Calculated properties

r2SCAN predicts that Sr3Si2O7 [I4/mmm] has a net magnetization of 0.00 μB per atom.

PBEsol+DMFT at 600 K, paramagnetic predicts that ThFeAsN [P4/nmm] (double counting: following, bands: pbesol, kelvin: 600) has a gap in the paramagnetic DMFT spectral function of 0.0 eV, a DMFT persistent local moment of 2.86 μB and a DMFT instantaneous local magnetic moment of 3.08 μB.

r2SCAN predicts that ordered Mg2Ge0.5Si0.5O4 [F-43m] has a volume of 9.7 Å³/atom.

r2SCAN predicts that TaCrC [Pmmn] has a volume of 12.3 Å³/atom.

r2SCAN+U+rVV10 predicts that CoSnO4 [Pbcn] has a calculated minimum vertical gap between the valence and conduction bands of 1.32 eV.

r2SCAN predicts that TiMnCo4Ge2 [Amm2] has a heat of formation of -0.31 eV per atom.

PBEsol+U+V (U and V by linear response) predicts that tetragonal CuRh2O4 (element: Rh) has a highest PBEsol+U+V on-site magnetic moment of 0.74 μB.

r2SCAN predicts that Li3(B2H7)(BH4)2 [P1] has a bulk modulus of 15 GPa.

r2SCAN gives BaSiBi [P1] a theoretical density of 5.49 g cm⁻³, an energy relative to competing phases of 175 meV atom⁻¹, an atomisation energy per atom of 3.55 eV per atom and a DOS at the Fermi level of 0.13 per eV per atom.

r2SCAN+rVV10 gives Cu3AsP [P-3m1] a heat of formation of 0.01 eV per atom.

r2SCAN predicts that the (2 0 1) Ti4MnInGaAl surface [Pmmm] has a surface energy per unit area of 1.51 J/m^2.

r2SCAN+rVV10 predicts that Fe3CrC2O4F12 [Cm] has an E(trial's own order) − E(lowest order found, collinear or not) of 4.4 meV per magnetic atom, a frozen-geometry noncollinear (NCL) energy gain of 4.4 meV per magnetic atom, an angle between the nearest non-collinear spins of 70 deg, a stabilisation energy of non-collinear magnetic order with respect to the lowest-energy collinear order of 3.7 meV per magnetic atom, an energy gain of noncoplanar order over the lowest coplanar or collinear state of 0.0 meV per magnetic atom and an E_FM − E_min (minimum over collinear and non-collinear orders) of 80 meV per magnetic atom.

r2SCAN predicts that Hf4PtSi5 [P-1] has a heat of formation of -0.79 eV per atom.

r2SCAN predicts that the (2 1 1) FeNi2Pt2 surface [P4/m] has a vacuum work function of 5.06 eV.

r2SCAN+rVV10 gives Ta7BiP [C2/m] a volume of 18.6 Å³/atom.

r2SCAN+rVV10 gives In2S [P63/mmc] a calculated band-gap energy of 0.00 eV.

r2SCAN gives YCrS3 [R3c] a highest magnetic moment on any atom of 2.77 μB, a magnetisation μ_0M of 0.34 T and a magnetic energy difference ΔE = E_other − E_FM (lowest-energy other order) of 4 meV per magnetic atom.

r2SCAN gives Sn3Ge2 [P-3] a heat of formation of 0.05 eV per atom.

r2SCAN predicts that SnPO3Cl3 [P-1] has a theoretical density of 2.94 g cm⁻³, an energy relative to competing phases of 24 meV atom⁻¹ and an atomisation energy per atom of 4.06 eV per atom.

r2SCAN+rVV10 predicts that PtSb2S4 [P2_1/m] has a net magnetization of 0.00 μB per atom.

r2SCAN predicts that La2Cr2B3 [C2/m] (remark: the magnetic order is undecided) has a net magnetization of 0.05 μB per atom.

r2SCAN predicts that Li4NbO5 [P-1] has a heat of formation of -2.32 eV per atom.

r2SCAN gives strontium diazenide [C2/c] a theoretical density of 4.16 g cm⁻³, an energy relative to competing phases of 10 meV atom⁻¹, an atomisation energy per atom of 4.44 eV per atom and a DOS at the Fermi level of 0.15 per eV per atom.

r2SCAN predicts that Ti2MoFe4Sn [P4/mmm] has a highest magnetic moment on any atom of 2.03 μB, a magnetisation μ_0M of 0.00 T and a spin polarization ratio at the Fermi energy (absolute value) of 0.00 %.

r2SCAN gives SrMgFe2 [Cmcm] (remark: the magnetic order is undecided) a highest magnetic moment on any atom of 3.11 μB, a magnetisation μ_0M of 0.00 T, a spin polarization ratio at the Fermi energy (absolute value) of 0.00 % and a magnetic energy difference ΔE = E_other − E_FM (lowest-energy other order) of 0.0 meV per magnetic atom.

HSE06 predicts that NaLiC2O4·8H2O [P-1] has a calculated band-gap energy of 5.42 eV.

r2SCAN+rVV10 predicts that RhVS3 [R-3] has a volume of 16.7 Å³/atom.

the RPA on a second structure type (on r2SCAN's orbitals) gives silver(I) iodide [Fm-3m] (type: zinc blende) a RPA total energy of the zinc blende (B3) polymorph relative to this phase of -21 meV atom⁻¹ and an abs(ΔE_RPA) relative to the zincblende (ZB) phase of 21 meV atom⁻¹.

r2SCAN gives Cu2Mo2O5 [Pmma] a highest magnetic moment on any atom of 0.21 μB, a magnetisation μ_0M of 0.00 T, a spin polarization ratio at the Fermi energy (absolute value) of 0.00 % and a magnetic energy difference ΔE = E_other − E_FM (lowest-energy other order) of -13 meV per magnetic atom.

r2SCAN gives AcCuO3 [Pm-3m] a theoretical density of 9.38 g cm⁻³, an energy relative to competing phases of -74 meV atom⁻¹, an atomisation energy per atom of 5.47 eV per atom and a DOS at the Fermi level of 0.07 per eV per atom.

r2SCAN+rVV10 gives the (01-12) surface of KZr3F13 [R-3m] a surface energy per unit area of 0.41 J/m^2.

r2SCAN predicts that Co2Pd7Te6 [C2] has a theoretical density of 8.60 g cm⁻³, an energy relative to competing phases of 68 meV atom⁻¹ and a DOS at the Fermi level of 0.41 per eV per atom.